Simulation summary

formula	space group	case	functional	remark	result
ZrVAl(001)	I4/mmm	-	r²SCAN	-	work function 3.43 eV
caledonite Pb$_5$Cu$_2$(CO$_3$)(SO$_4$)$_3$(OH)$_6$	-	-	HSE	-	computed band gap 4.31 eV
RbBa2Ta3O10	P4/mmm	-	r2SCAN+rVV10	-	net moment 0.00 μB per atom
pyrochlore terbium titanate(331)	-	-	r²SCAN	-	surface energy 1.30 J/m²
SrRh$_2$Ga$_2$	Fddd	-	GGA-PBEsol	-	bulk modulus 87 GPa
K$_3$Au$_5$In(141)	Imma	-	r²SCAN	-	work function 3.05 eV
D023 HfAl3	I4/mmm	-	GGA-PBEsol	-	volume 16.8 Å³ per atom
Li$_4$Fe$_5$Ti$_2$O$_{12}$	P2$_1$	-	r2SCAN+U	-	density 4.44 g/cm³; energy above competing phases 56 meV/atom
In$_2$AlAs$_3$	I$\bar{4}$m2	-	r²SCAN	-	net moment 0.00 μB per atom
GaZr$_6$N$_4$	Cmcm	-	r²SCAN	-	energy of formation -1.56 eV per atom
RbPr$_2$Te$_3$	P$\bar{3}$m1	-	r2SCAN+rVV10	-	shear modulus 21 GPa; Young's modulus 53 GPa
Ta$_4$MoC$_4$	I4/m	compare: mixture	RPBE against the same mixture relaxed again	-	energy in RPBE above the mixture of its competing phases -10 meV per atom
CaNiRuGe$_2$	I$\bar{4}$m2	-	r²SCAN	-	volume 17.1 Å³ per atom
Cd4BeSe5	I-4	(121) surface	r2SCAN+rVV10	may be polar	surface energy 0.67 J/m²
tetragonal K3Li12O16RbSi4	#87	-	r²SCAN	-	bulk modulus 72 GPa
Tb$_5$Se$_4$	R$\bar{3}$m	-	r2SCAN+rVV10	-	bulk modulus 78 GPa